Computed values

hexagonal GeSe₂ (P6₃mc), -3% biaxial strain in the (0001) plane | DFT (LDA) | mean density of states in a window of roughly ±0.2 eV centred on EF: 0.313 states/eV per atom | energy difference ΔE with respect to the unstrained lattice: 12.89 meV/atom | half-trace of the in-plane stress tensor (compression negative): -3.406 GPa
hexagonal SnFe₃Ge₂ (P6/mmm) | hybrid DFT (HSE06) | mean density of states in a window of roughly ±0.2 eV centred on EF: 0.294 states/eV per atom | spin polarisation of the electronic states near the Fermi level: -3.27 % | maximum site-projected spin moment: 2.906 Bohr magnetons
monoclinic TaTiSi₄ (C2/m), on the lattice of ZrTiSi4 | SG4 | mean density of states in a window of roughly ±0.2 eV centred on EF: 0.398 states/eV per atom
beta-GaSe (P6₃/mmc), +0.75% uniaxial strain along [1-100] | PET-OMat-S+D3(BJ) (machine-learned potential) | energy difference ΔE with respect to the unstrained lattice: 0.360 meV/atom | σ_uniaxial (tensile > 0): 0.616 GPa
monoclinic CaLaPdZn₂ (C2) | DFT (r2SCAN) | computed energy band gap: 0.00 eV
cubic Ca₄Pt (Pm3̄m) | DFT (r2SCAN) | lattice parameter along the a axis: 5.656 Å | calculated density: 3.262 g/cm^3 | nearest-neighbor distance averaged over all atoms: 3.062 Å | mean interatomic distance between platinum and its 6 nearest neighbouring atoms: 2.828 Å
H4CrO2Br2 (C2/m) | hybrid DFT (HSE06) (remark: doubtful: it relaxed to a cell whose proportions differ from the given one's by over 8%) | conduction-band effective mass: 1.08 mₑ
Ca2Au (Cmce), +0.5% uniaxial strain along [100] | DFT (r2SCAN) | first-shell Ca bond distance (max.): 2.959 Å
Ba3CaSe4 (Pm-3m) | DFT-PBEsol | average volume per atom: 33.1 A^3/atom
monoclinic Pb₃Se₄ (C2/m) | BEEF-vdW (remark: doubtful: it includes the strain energy of another functional's geometry) | enthalpy of formation: -0.33 eV atom⁻¹
rhombohedral Cd₅SSe₃Te (R3m), +2.4% uniaxial strain along [11-20], other dimensions held | PBE0+SOC | computed Eg^dir: 1.108 eV | energy difference ΔE with respect to the unstrained lattice: 3.922 meV/atom | σ_uniaxial (tensile > 0): 1.758 GPa
tetragonal HfZrN₂ (I4₁/amd) | DFT-PBEsol | mean density of states in a window of roughly ±0.2 eV centred on EF: 0.300 states/eV per atom | arithmetic mean of the Voigt and Reuss shear moduli: 166.6 GPa | Hill-averaged Young's modulus: 416.5 GPa | elastic modulus C11: 620.3 GPa | elastic modulus C12: 103.9 GPa | elastic modulus C13: 110.5 GPa
tetragonal CsZn₄BiAs₂ (P4/mmm), at 1 GPa | optB88-vdW | computed energy band gap: 0.00 eV
rhombohedral Al₇As₆Sb (R3m) | r2SCAN+D3(BJ)-ATM | computed Eg^dir: 1.337 eV
NbP4 (C2/c), on the lattice of MoP4 | DFT-PBEsol | mean density of states in a window of roughly ±0.2 eV centred on EF: 0.416 states/eV per atom
monoclinic GaAl₃PN₃ (Pm) | DFT (r2SCAN) | mean density of states in a window of roughly ±0.2 eV centred on EF: 0.030 states/eV per atom | arithmetic mean of the Voigt and Reuss shear moduli: 96.86 GPa | Hill-averaged Young's modulus: 242.1 GPa | VRH Poisson's ratio: 0.249 | Vickers hardness predicted by an empirical model: 14.63 GPa | longitudinal acoustic velocity (polycrystalline average): 8.871 km s⁻¹
tetragonal BaLu₃ (P4/mmm) | DFT-PBEsol | elastic modulus C13: 21.74 GPa | elastic modulus C33: 48.26 GPa | elastic modulus C44: 20.59 GPa | direction-averaged Drude plasma frequency: 3.621 eV | intraband plasma frequency ωp (E ∥ ab): 4.090 eV | Drude plasma frequency for light polarized along c: 2.423 eV
Hf3ZrC4 (Pmmm) | hybrid DFT (HSE06) | mean density of states in a window of roughly ±0.2 eV centred on EF: 0.091 states/eV per atom
tetragonal Ba₂ZrSnN₄ (I4̄) | HLE17 | computed Eg^dir: 2.708 eV
orthorhombic Mg₂ZrGeN₄ (Pmn2₁) | DFT-PBEsol (remark: doubtful) | directionally averaged hole effective mass (harmonic mean): 1.782 mₑ
monoclinic GeSnSSe (Cm) | DFT-PBEsol | enthalpy of formation: -0.36 eV atom⁻¹
Ga3Al3P2Bi4 (P3m1) | PET-MAD-S 1.6 (machine-learned potential) (remark: without LO-TO splitting) | highest Γ-point phonon frequency: 400 cm-1
hexagonal YbHgSn (P6₃mc), +1% biaxial strain in the (0001) plane | DFT (r2SCAN) | computed energy band gap: 0.00 eV
orthorhombic perovskite BiInO₃ (Pna2₁), +1.5% biaxial strain in the (010) plane | hybrid DFT (HSE06) (remark: without LO-TO splitting) | highest Γ-point phonon frequency: 598 cm-1